Computed values

monoclinic In2Ga3P5 (Cm), Pb_Ga (site 3 of 3), 11.1% Pb substitution by PBEsol -> computed largest energy gap near the Fermi level 0.492 eV, computed energy gap between occupied and unoccupied states 0.000 eV; vs lab value: Ga0.6In0.4P (alloy, F-43m): optical gap 1.85 eV (continuous film 3-3.5 nm thick on GaP(111), ion-implanted and annealed, light absorption edge extrapolation)
trigonal lanthanum yttrium oxide (LaYO3) (P-3m1) by HSEsol -> computed largest energy gap near the Fermi level 5.071 eV, computed energy gap between occupied and unoccupied states 5.071 eV